Calculated properties

crystal, space group, method, result
PdNi5S8, #216, r2SCAN, R at λ = 450 nm 44 %; R at λ = 550 nm 54 %; R at λ = 633 nm 62 %; R at λ = 650 nm 62 %
CrNaP2S6, #14, r2SCAN, elastic tensor component C44 21.6 GPa; elastic tensor component C55 5.7 GPa; elastic tensor component C66 2.5 GPa; elastic tensor component C15 -2.7 GPa; elastic tensor component C25 -3.6 GPa; elastic tensor component C35 -4.3 GPa
Nb3CaBa4O12, #229, r2SCAN, zz component of the Ba electric-field-gradient tensor in its principal axis system 1.60 ×10²¹ V/m²; EFG asymmetry parameter η at the Ba site 0.00; unsigned quadrupole coupling constant (QCC) of Ba 9.13 MHz; position of the highest-frequency peak in the barium NQR spectrum 4.57 MHz; zz component of the Ca electric-field-gradient tensor in its principal axis system 0.00 ×10²¹ V/m²; zz component of the Nb electric-field-gradient tensor in its principal axis system -21.3 ×10²¹ V/m²
Nb5BaO13, #57, r2SCAN, zz component of the Ba electric-field-gradient tensor in its principal axis system -18.0 ×10²¹ V/m²; EFG asymmetry parameter η at the Ba site 0.94; unsigned quadrupole coupling constant (QCC) of Ba 103 MHz; position of the highest-frequency peak in the barium NQR spectrum 58.5 MHz
KTeOF3, P21, HSE06, "computed smallest direct band-gap energy Eg,dir 6.01 eV; computed Eg^SOC 5.88 eV; computed min. direct gap (incl. SOC) 5.96 eV"
AlZnZr, #194, r2SCAN, ε2^inter(3 eV) 13; ε2^inter(5 eV) 12
PuAg4F10, #87, r2SCAN, abs(m_spin) on Ag (SOC) 0.29 Bohr magnetons; abs(m_spin) on Pu (SOC) 3.26 Bohr magnetons; total spin moment (SOC included) 1.91 μB per formula unit
V2O3, P21/c, r2SCAN+U, ⟨q_Bader⟩(V) 1.93 e; ⟨q_Bader⟩(O) -1.28 e
Pt8Pd2Ta, #12, r2SCAN, formation energy from the elements -0.35 eV/atom
In2Ag2Se3S, #5, r2SCAN+rVV10, ΔE(VB1–VB2) 0.07 eV
C30H34Co2N4O8, #2, r2SCAN+rVV10, zz component of the Co electric-field-gradient tensor in its principal axis system -10.7 ×10²¹ V/m²; EFG asymmetry parameter η at the Co site 0.64; unsigned quadrupole coupling constant (QCC) of Co 108 MHz; position of the highest-frequency peak in the cobalt NQR spectrum 22.2 MHz
Zr4ZnC2, Cmcm, r2SCAN, C_abs/V of a small sphere in water (400–700 nm) 15 μm²/μm³; C_abs/V of a small sphere in water (700–1350 nm) 7.3 μm²/μm³
IrTeSe4, #12, r2SCAN+rVV10, real dielectric function ε1(633 nm) 7.6; ε″(633 nm) 25
europium digermanide, #65, r2SCAN, "ωp 3.76 eV; root mean square (RMS) electron velocity on the Fermi surface 5.34 ×10⁵ m/s; interconnect figure of merit ρλ 19.8 ×10⁻¹⁶ Ω m²; ωp,min 2.91 eV; ħω_p (max) 4.51 eV; ρ × λ (best axis) 14.7 ×10⁻¹⁶ Ω m²"
Ba2CuTeO6, C2/m, r2SCAN, electron density-of-states effective mass 9.1 mₑ; effective density of states for electrons at T = 300 K 6.8e+20 per cm³; ΔE to next CB (same spin) 0.00 eV; hole effective mass 4.2 mₑ; density-of-states mass md* for holes 4.1 mₑ; VB effective density of states at 300 K 2.1e+20 per cm³
VCa2O3, #71, r2SCAN+U, bulk modulus K 134 GPa